Computed values

When B2 TiRu (space group Pm-3m, #221) is calculated with DFT-LDA, the bulk modulus is 249 GPa.
When K1 Nb1 O6 W1 (space group Imma, #74) is calculated with MACE-MPA-0+D3(BJ) (machine-learned potential), the bulk modulus is 101 GPa.
When Ge3 Sn1 (space group P-4m2, #115) is calculated with GGA-PBE, the bulk modulus is 52 GPa.
We ran PET-MAD-S 1.6 (machine-learned potential) on Pb4SnSe5 (space group I4/mmm) and found that its bulk modulus is 48 GPa.
We ran SevenNet-0 (machine-learned potential) on AgCu2Sn (space group Amm2) and found that its bulk modulus is 98 GPa.
We ran PET-OMat-S (machine-learned potential) on cesium manganese fluoride (space group Pm-3m, #221) (on the lattice of RbMnF3) and found that its bulk modulus is 77 GPa.
When Rh1 W1 (space group P4/mmm, #123) is calculated with PET-MAD-S 1.6 (machine-learned potential), the bulk modulus is 280 GPa.
We ran MACE-MPA-0 (machine-learned potential) on Fe1 H2 In1 O4 (space group Pm, #6) (remark: not the ground state) and found that its bulk modulus is 120 GPa.